r²SCAN+rVV10 run on R-3m Sb(0001) on Pnma Ni2Si(101) finished: work of separation W_sep = 1.49 J/m², shortest nearest-neighbor distance across the interface = 2.45 angstrom, ΔΦ (Sb relative to Ni₂Si) = -0.881 eV
r²SCAN+rVV10 run on half-Heusler YPtSb (100) deposited on cubic BaSnO₃ (100) finished: work of separation W_sep = 1.87 J/m², shortest nearest-neighbor distance across the interface = 2.20 angstrom, interface dipole potential step ΔV = 0.247 eV
r²SCAN+rVV10 run on 3C-Ag (110) deposited on orthorhombic Ag₂BaSnS₄ (001), coincidence cell 2 (remark: this method failed a lab check: work of separation) finished: work of separation W_sep = 0.872 J/m²
r²SCAN+rVV10 run on cubic Ir (110) deposited on rhombohedral CdCl₂ (0001) (remark: this method failed a lab check: work of separation) finished: work of separation W_sep = 0.511 J/m²
r²SCAN+rVV10 run on rock-salt NiO (100) deposited on cubic AlAs (110), coincidence cell 2 finished: work of separation W_sep = 0.978 J/m², shortest nearest-neighbor distance across the interface = 1.82 angstrom, interface dipole potential step ΔV = -1.16 eV
r²SCAN+rVV10 run on Fm-3m GdSb(100) on Pm-3m MgPd(100), fit 3 finished: work of separation W_sep = 2.22 J/m², shortest nearest-neighbor distance across the interface = 2.60 angstrom, ΔΦ (GdSb relative to MgPd) = -0.466 eV
r²SCAN+rVV10 run on FeB-type TiB (001) deposited on rutile-type RuO₂ (110), coincidence cell 2 finished: work of separation W_sep = 5.47 J/m², shortest nearest-neighbor distance across the interface = 1.40 angstrom, ΔΦ (TiB relative to RuO₂) = -1.58 eV
r²SCAN+rVV10 run on Cr (110) on a C-terminated W₂C (110) substrate finished: work of separation W_sep = 3.73 J/m², metal–substrate work of adhesion Wa (not exceeding 2σ_metal) = 3.73 J/m², interface spacing = 1.50 angstrom
r²SCAN+rVV10 run on Cr(110) on Ca-ended CaTiO3(010) (orthorhombic perovskite structure) (remark: this method failed a lab check: a work of adhesion's change between two substrates) finished: work of separation W_sep = 1.34 J/m², metal–substrate work of adhesion Wa (not exceeding 2σ_metal) = 1.34 J/m², contact angle θ = 125 °
r²SCAN+rVV10 run on Fm-3m Ir(111) on P63/mmc Zr2InN(0001) finished: work of separation W_sep = 6.40 J/m², shortest nearest-neighbor distance across the interface = 2.55 angstrom, ΔΦ (Ir relative to Zr₂InN) = 0.936 eV
r²SCAN+rVV10 run on body-centered cubic Nb (110) deposited on cubic Ca (100) finished: work of separation W_sep = 1.77 J/m², shortest nearest-neighbor distance across the interface = 3.05 angstrom, ΔΦ (Nb relative to Ca) = 1.85 eV
r²SCAN+rVV10 run on cubic MgAg (111) deposited on rhombohedral KSmS₂ (0001) (remark: this method failed a lab check: work of separation) finished: work of separation W_sep = 0.263 J/m²
r²SCAN+rVV10 run on hexagonal Zr (0001) deposited on orthorhombic LaYO₃ (110), coincidence cell 4 (remark: this method failed a lab check: work of separation) finished: work of separation W_sep = 1.86 J/m²
r²SCAN+rVV10 run on orthorhombic Ca₂SiO₄ (110) deposited on trigonal SiO₂ (01-11), coincidence cell 4 finished: work of separation W_sep = 0.273 J/m², shortest nearest-neighbor distance across the interface = 1.75 angstrom, interface dipole potential step ΔV = -1.72 eV
r²SCAN+rVV10 run on cubic SrO (100) deposited on rhombohedral KLaO₂ (10-14) finished: work of separation W_sep = 1.40 J/m², shortest nearest-neighbor distance across the interface = 2.48 angstrom, interface dipole potential step ΔV = 0.214 eV
r²SCAN+rVV10 run on tetragonal Ta₂B (101) deposited on tetragonal MgF₂ (100) (remark: this method failed a lab check: work of separation) finished: work of separation W_sep = 0.922 J/m²